{"formula": "Ba4GaSbO8", "sg": "Cmmm, orthorhombic", "case": "evaluated at temperature T = 300 K", "xc": "DFT (r2SCAN)", "κ_lat [W/m·K]": 3.9, "κL (isotopically pure) [W/m·K]": 3.9, "lattice thermal conductivity including grain-boundary scattering (100 nm grains) [W/m·K]": 2.7, "lattice thermal diffusivity [mm²/s]": 1.8, "volumetric heat capacity at constant volume [MJ/(m³ K)]": 2.22, "heat-capacity-weighted anharmonic phonon linewidth as a percentage of frequency": 2.5}
{"formula": "CuSc5Se8", "sg": "F-43m, cubic", "xc": "hybrid DFT (HSE06)", "high-frequency dielectric constant": 7.06, "RI": 2.66, "Δn": 0.000, "sub-bandgap reflectance": 0.205, "electronic polarisability [Å³ per formula unit]": 54.4}
{"formula": "Ag2SnSiTe4", "sg": "Fmm2, orthorhombic", "xc": "r²SCAN+rVV10", "remark": "without LO-TO splitting", "highest optical phonon frequency at Γ [cm-1]": 355}
{"formula": "MgTiIrAl", "sg": "F-43m, cubic", "xc": "DFT (r2SCAN)", "effective LO phonon energy ħω_LO [meV]": 30}
{"formula": "orthorhombic MgSiO3 perovskite", "case": "n-type conduction", "xc": "HSE06+SOC", "600 K Seebeck coefficient when doped to 1e+18 carriers per cubic centimeter [μV/K]": -476, "600 K Seebeck coefficient when doped to 1e+19 carriers per cubic centimeter [μV/K]": -281, "600 K Seebeck coefficient when doped to 1e+20 carriers per cubic centimeter [μV/K]": -112}
{"formula": "Gd2GeCl2", "sg": "P-3m1, trigonal", "case": "evaluated at temperature T = 600 K", "xc": "r²SCAN+rVV10", "κL,a [W/m·K]": 3.9, "κ_lat (b axis) [W/m·K]": 3.9, "lattice thermal conductivity along the c axis [W/m·K]": 0.49}
{"formula": "YAgSn2S4", "sg": "P2/m, monoclinic", "xc": "DFT (r2SCAN)", "remark": "has imaginary modes", "minimum phonon frequency (negative if imaginary) [cm-1]": -58, "highest phonon frequency ω_max [cm-1]": 286}
{"formula": "Na4IrO4", "sg": "I4/m, tetragonal", "xc": "DFT (r2SCAN)", "root-mean-square displacement of Na along one axis at 0 K [Å]": 0.063, "root-mean-square displacement of Ir along one axis at 0 K [Å]": 0.031, "root-mean-square displacement of O along one axis at 0 K [Å]": 0.059}
{"formula": "c-Zr3N4", "sg": "I-43d", "case": "holes", "xc": "HSE06+SOC", "900 K Seebeck coefficient when doped to 1e+18 carriers per cubic centimeter [μV/K]": 695, "900 K Seebeck coefficient when doped to 1e+19 carriers per cubic centimeter [μV/K]": 497, "900 K Seebeck coefficient when doped to 1e+20 carriers per cubic centimeter [μV/K]": 304, "900 K Seebeck coefficient when doped to 1e+21 carriers per cubic centimeter [μV/K]": 133}
{"formula": "FeCo2Sn3", "sg": "Pmma, orthorhombic", "xc": "DFT (r2SCAN)", "remark": "has imaginary modes", "minimum phonon frequency (negative if imaginary) [cm-1]": -81, "highest phonon frequency ω_max [cm-1]": 272}
{"formula": "YGe2", "sg": "Cmmm, orthorhombic", "case": "evaluated at temperature T = 300 K", "xc": "DFT (r2SCAN)", "median speed of heat-carrying phonons along the lowest-κ direction [km/s]": 1.5, "median phonon lifetime (heat-carrying modes, minimum-κ direction) [ps]": 7.1}
{"formula": "Zr2RuPdSb2", "sg": "I-42d", "case": "at 600 K", "xc": "DFT (r2SCAN)", "50% thermal conductivity accumulation frequency at 100 nm grain size [cm-1]": 84, "90% thermal conductivity accumulation frequency at 100 nm grain size [cm-1]": 150}